VTa2C2, thin (11-20)-oriented layer, about 9 Å thick (on the ordered crystal's own axes), with Ti for the outermost Ta; HSE06; theoretical VBM–CBM gap: 0.00 eV
NiCu2O3 (space group No. 59), (010) surface plane, 14.0 Å film; PBEsol (remark: not the ground state); magnetic moment per atom: 0.26 μB per atom
Mg2Ba3 (space group No. 123), (110) surface plane, 9.1 Å film; r²SCAN+SOC; electron work function: 2.46 eV
Al8AgNi6Pt (space group No. 65), neutral silver-on-nickel antisite (AgNi) (site 3 of 3), 32-atom cell; v2-sregTM; density of electronic states g(E) within roughly 0.4 eV on either side of the Fermi level: 0.349 states/eV per atom
Zr6CO2 (space group No. 162), (10-10) surface plane, 19.5 Å film; PBEsol; theoretical VBM–CBM gap: 0.00 eV
palmierite-type Nb2Ba3O8, sulfur atom occupying an oxygen lattice site (SO) (5-fold site), 3.12% S; DD-r²SCANH; theoretical width of the largest electronic gap close to E_F: 6.589 eV; theoretical HOMO-LUMO gap: 6.589 eV
Pt5Fe (space group No. 189); MEAM (force field); V/N: 14.5 Å^3/atom
Ta4SrO11 (space group No. 182), phosphorus atom occupying an oxygen lattice site (PO) (site 2 of 3), 1 in 22; TASK; total spin magnetic moment of the cell: 1.011 Bohr magnetons; largest single-site spin moment (m_max): 0.414 Bohr magnetons
Al9MoNbTa (space group No. 8), neutral tantalum-on-aluminum antisite (TaAl) (next to 8 Al, 3 Mo and 1 Ta), 36-atom cell; r²SCAN; density of electronic states g(E) within roughly 0.4 eV on either side of the Fermi level: 0.312 states/eV per atom; total spin magnetic moment of the cell: 0.000 Bohr magnetons; largest single-site spin moment (m_max): 0.000 Bohr magnetons
RhCr (space group No. 123), cobalt atom occupying a rhodium lattice site (CoRh), 1 in 16; PET-OMat-S (machine-learned potential); ΔE_sub: 0.37 eV
ZnAg2Sr5 (space group No. 69); r²SCAN; density of electronic states g(E) within roughly 0.4 eV on either side of the Fermi level: 0.752 states/eV per atom
CuKCl2, thin (11-20)-oriented layer, about 10 Å thick (on the ordered crystal's own axes), with Cs for the outermost K; r²SCAN; electron affinity χ: 1.54 eV